Calculated properties

| crystal | case | functional | remark | position of the maximum in the electron ionisation cross-section [eV] |
|---|---|---|---|---|
| gaseous SnF2(NH2) | name: amidodifluorotin | binary-encounter-Bethe (BEB) theory on G0W0 levels//ωB97X-D3(BJ) | not checked against measurements | 88 |
| gaseous MgCp(SiH3) | name: (cyclopentadienyl)(silyl)magnesium | binary-encounter-Bethe (BEB) theory on G0W0 levels//ωB97X-D3(BJ) | not checked against measurements | 62 |
| gaseous InH(NH3) | name: amminehydridoindium | binary-encounter-Bethe (BEB) theory on G0W0 levels//ωB97X-D3(BJ) | not checked against measurements | 66 |
| gaseous Si(SiH3)2 | name: bis(silyl)silicon | binary-encounter-Bethe (BEB) theory on G0W0 levels//ωB97X-D3(BJ) | not checked against measurements | 54 |
| gaseous SiOBr | name: bromooxosilicon | binary-encounter-Bethe (BEB) theory on G0W0 levels//ωB97X-D3(BJ) | not checked against measurements | 70 |
| gaseous Al(NH3) | name: amminealuminium | binary-encounter-Bethe (BEB) theory on G0W0 levels//ωB97X-D3(BJ) | not checked against measurements; a structure keeps a stray imaginary mode | 43 |
| gaseous TeCl(NiPr2) | name: chloro(diisopropylamido)tellurium | binary-encounter-Bethe (BEB) theory on Hartree-Fock orbitals with an ωB97M-V threshold | not checked against measurements | 71 |
| gaseous CBr2 | name: dibromomethylene | binary-encounter-Bethe (BEB) theory on G0W0 levels//ωB97X-D3(BJ) | not checked against measurements | 64 |
| gaseous B(OEt) | name: ethoxoboron | binary-encounter-Bethe (BEB) theory on G0W0 levels//ωB97X-D3(BJ) | not checked against measurements | 77 |
| gaseous AcOEt | name: ethyl acetate | binary-encounter-Bethe (BEB) theory on G0W0 levels//ωB97X-D3(BJ) | not checked against measurements | 83 |
| gaseous Te(SiMe3) | name: (trimethylsilyl)tellurium | binary-encounter-Bethe (BEB) theory on G0W0 levels//ωB97X-D3(BJ) | not checked against measurements | 60 |
| gaseous AlF3(py) | name: trifluoro(pyridine)aluminium | binary-encounter-Bethe (BEB) theory on G0W0 levels//ωB97X-D3(BJ) | not checked against measurements | 90 |
| gaseous SiCl3(NiPr2) | name: trichloro(diisopropylamino)silane | binary-encounter-Bethe (BEB) theory on G0W0 levels//ωB97X-D3(BJ) | not checked against measurements | 72 |
| gaseous AlF3(CO) | name: carbonyltrifluoroaluminium | binary-encounter-Bethe (BEB) theory on G0W0 levels//ωB97X-D3(BJ) | not checked against measurements | 108 |
| gaseous TeH(NCO) | name: hydrido(isocyanato)tellurium | binary-encounter-Bethe (BEB) theory on G0W0 levels//ωB97X-D3(BJ) | not checked against measurements | 72 |
| gaseous SiH3OO | name: silylperoxyl radical | binary-encounter-Bethe (BEB) theory on G0W0 levels//ωB97X-D3(BJ) | not checked against measurements | 82 |
| gaseous AlF3(PMe3) | name: trifluoro(trimethylphosphine)aluminium | binary-encounter-Bethe (BEB) theory on G0W0 levels//ωB97X-D3(BJ) | not checked against measurements | 86 |
| gaseous As(NHMe)3 | name: tris(methylamino)arsine | binary-encounter-Bethe (BEB) theory on Hartree-Fock orbitals with an ωB97M-V threshold | not checked against measurements | 74 |
| gaseous GeMe(OMe) | name: methoxo(methyl)germanium | binary-encounter-Bethe (BEB) theory on G0W0 levels//ωB97X-D3(BJ) | not checked against measurements | 70 |
| gaseous SiH2(OSiH3) | name: dihydrido(siloxo)silicon | binary-encounter-Bethe (BEB) theory on G0W0 levels//ωB97X-D3(BJ) | not checked against measurements | 68 |
| gaseous Te(vinyl)2 | name: divinyltellurium | binary-encounter-Bethe (BEB) theory on G0W0 levels//ωB97X-D3(BJ) | not checked against measurements | 63 |
| gaseous AlH2Cl | name: chlorodihydridoaluminium | binary-encounter-Bethe (BEB) theory on G0W0 levels//ωB97X-D3(BJ) | not checked against measurements | 62 |
| gaseous AlF3(SMe2) | name: (dimethyl sulfide)trifluoroaluminium | binary-encounter-Bethe (BEB) theory on G0W0 levels//ωB97X-D3(BJ) | not checked against measurements | 88 |
| gaseous BCl(OMe) | name: chloro(methoxo)boron | binary-encounter-Bethe (BEB) theory on G0W0 levels//ωB97X-D3(BJ) | not checked against measurements | 76 |